DFT results

## MnAu2Ag [I-4m2], (100) surface, 8.0 Å film
HSE06 results
remark: doubtful: it includes the strain energy of another functional's geometry
specific surface energy: 1.1 J m-2

## Cu2 Hg1 Se2 Si1 Te2 [Fmm2, No. 42]
r2SCAN results
computed HOMO-LUMO energy gap ΔEHL: 0.126 eV

## Be1 Li2 Si1 Te4 [I-4, No. 82], substitutional magnesium impurity at the beryllium site, site fraction 1/4
BEEF-vdW results
computed widest DOS gap near the Fermi level EF: 1.571 eV
computed HOMO-LUMO energy gap ΔEHL: 1.571 eV

## (11-20) C1 Ta1 Ti1 surface [P3m1, No. 156], film 4.6 angstroms in thickness
PBEsol results
E_vac − EF: 3.7 eV

## Sc4RuInGa2 [R-3m], neutral In-on-Sc antisite (8-fold site), 32-atom cell
HSE06 results
mean density of states in a window of roughly ±0.4 eV centred on EF: 0.349 states/eV per atom

## kesterite-type Cu₂ZnGeTe₄, substitutional bromine impurity at the tellurium site, site fraction 1/16
PBEsol results
substitution energy: -0.1 eV

## W3Mo [P4/mmm], neutral W-on-Mo antisite, 32-atom cell, W-rich
HSE06 results
remark: doubtful: it includes the strain energy of another functional's geometry
defect formation energy: 0.0 eV

## Au1 Ca1 Zn3 [I4mm, No. 107]
HSE06 results
mean density of states in a window of roughly ±0.2 eV centred on EF: 0.394 states/eV per atom

## Ti11SbAl4C8 [Pm], close pair
r2SCAN+SOC results
remark: doubtful: it includes the strain energy of another functional's geometry
pair interaction energy E_int (negative values indicate attraction): 0.164 eV

## Nb2VMo [Fm-3m], neutral Nb-on-Mo antisite, 32-atom cell
OFR2 results
mean density of states in a window of roughly ±0.4 eV centred on EF: 1.296 states/eV per atom

## Pb₃O₄ (lead(II,IV) oxide) [P4₂/mbc, No. 135], substitutional selenium impurity at the oxygen site (site 2 of 2), site fraction 1/16
LDA results
computed widest DOS gap near the Fermi level EF: 1.151 eV
computed HOMO-LUMO energy gap ΔEHL: 1.151 eV
measured: undoped Pb3O4 (red lead, P42/mbc): band gap = 2.14 eV

## wulfenite (PbMoO4) [I41/a]
PBEsol results
elastic stiffness coefficient c44: 25.86 GPa
Poisson's ratio (Hill): 0.343
polycrystalline P-wave velocity: 3.976 km/s
transverse wave speed cT in a polycrystalline solid: 1.945 km/s
ΘD (elastic): 266.0 K
measured: C44 = 26.7 GPa (single crystal), Poisson's ratio = 0.35, longitudinal speed of sound = 3.75 km/s, transverse speed of sound = 1.876 km/s (298 K, Hill average from single-crystal elastic constants, ultrasonic pulse), Debye temperature = 190 K (from elastic constants)

## GaBSi4P2 [I-4]
PBEsol results
atomic volume: 17 Å3/atom

## CuAu-type copper indium sulfide, substitutional phosphorus impurity at the indium site, site fraction 1/8
N12 results
remark: doubtful: it includes the strain energy of another functional's geometry
substitution energy: 2.8 eV

## C12 Ca1 [P6/mmm, No. 191], sheet, 3 ML
HSE12s results
mean density of states in a window of roughly ±0.2 eV centred on EF: 0.165 states/eV per atom

## CoNi3Si8 [Fmmm]
LAK results
mean density of states in a window of roughly ±0.4 eV centred on EF: 0.139 states/eV per atom

## (100) Al1 Au1 Ta2 surface [I4/mmm, No. 139], film 5.8 angstroms in thickness
vdW-DF3-opt1 results
mean density of states in a window of roughly ±0.2 eV centred on EF: 0.854 states/eV per atom

## scheelite-type barium tungstate, substitutional gallium impurity at the tungsten site, site fraction 1/4
HSE06 results
computed widest DOS gap near the Fermi level EF: 3.271 eV
computed HOMO-LUMO energy gap ΔEHL: 0.604 eV
total spin moment per cell: 3 μB
highest spin moment of any atom: 0.649 μB

## Pt3 Sn1 [P6₃/mmc, No. 194]
r2SCAN+D3(BJ)+SOC results
mean density of states in a window of roughly ±0.2 eV centred on EF: 0.446 states/eV per atom

## Ca4YSe5 [I4/mmm]
PET-MAD-S 1.6 (machine-learned potential) results
isotropic shear modulus μ (Hill approximation): 34.92 GPa
VRH-averaged elastic modulus E: 85.97 GPa
elastic stiffness coefficient c11: 98.73 GPa
elastic stiffness coefficient c12: 45.36 GPa
elastic stiffness coefficient c13: 18.26 GPa
elastic stiffness coefficient c33: 118.5 GPa

## TaZn3 [P63/mmc]
HSE06 results
remark: doubtful: it includes the strain energy of another functional's geometry
ΔHf: 0.0 eV/atom

## Co3 Ni3 Pt1 [P6₃/m, No. 176]
MACE-MPA-0 (machine-learned potential) results
wavenumber of the lowest-lying optical phonon at the Brillouin zone centre (negative if imaginary): 94.66 cm-1

## Sb1 Sc1 Se1 Te2, substitutional bromine impurity at the selenium site in a sheet, site fraction 1/4
PBEsol results
E_vac − EF: 4.2 eV

## Pd7BiTe2 [I4/mmm]
r2SCAN results
ΔHf: -0.3 eV/atom

## Tl2TaNbO2Br8 [P1]
HSEsol results
computed bandgap energy: 1.8 eV

## MnRhNiGa [F-43m]
MACE-MPA-0 (machine-learned potential) results
remark: doubtful: the cell is unstable against strain in DFT
isotropic shear modulus μ (Hill approximation): 48.68 GPa
VRH-averaged elastic modulus E: 133.3 GPa
elastic stiffness coefficient c11: 190.9 GPa
elastic stiffness coefficient c12: 159.5 GPa
elastic stiffness coefficient c44: 98.96 GPa
Poisson's ratio (Hill): 0.369

## Al1 Pd3 Pt4 [Fmmm, No. 69]
r2SCAN results
mean density of states in a window of roughly ±0.4 eV centred on EF: 0.918 states/eV per atom

## cubic titanium trialuminide, substitutional molybdenum impurity at the titanium site, site fraction 1/8
HISS results
mean density of states in a window of roughly ±0.4 eV centred on EF: 0.438 states/eV per atom

## TiTaAl4 [Cmcm]
LDA results
mean density of states in a window of roughly ±0.4 eV centred on EF: 0.451 states/eV per atom

## Mo5 Ta3 [P4/mmm, No. 123]
HSE06 results
mean density of states in a window of roughly ±0.4 eV centred on EF: 0.466 states/eV per atom

## ordered In₀.₅Ga₀.₅P₀.₅As₀.₅ [R3m, No. 160], neutral arsenic vacancy defect (site 2 of 4), pure-element reservoirs, 48-atom supercell
r2SCAN+D3(BJ) results
remark: doubtful: it includes the strain energy of another functional's geometry
defect formation energy: 2.5 eV

## SrZnBiF [P4/nmm], Ge substituting for Bi, 1 in 8
r2SCAN results
substitution energy: 0.1 eV